DFT results

Ni2GeSi (#11), [010] axis strained uniaxially by -1% / PBE / mean atomic volume 13 Å^3/atom
TiV3O8 (P2/m) / PBEsol / mean atomic volume 10 Å^3/atom
Mg2ScSe3F (#187), biaxially strained by +3% in the (0001) plane / WC / mean atomic volume 19 Å^3/atom
MoW3S4Se4 (#156) / PET-OMat-S+D3(BJ) (machine-learned potential) / mean atomic volume 19 Å^3/atom
Sb2STe2 (#8), under 4.5 GPa / r²SCAN+D3(BJ) / mean atomic volume 27 Å^3/atom
Sn2ZnHgO6 (#146), biaxially strained by +1.2% in the (0001) plane / optB88-vdW / mean atomic volume 13 Å^3/atom
VMnP (P4/nmm) / PBE / mean atomic volume 12 Å^3/atom
SnGe7C4 (#8) / PET-MAD-S 1.6 (machine-learned potential) / mean atomic volume 16 Å^3/atom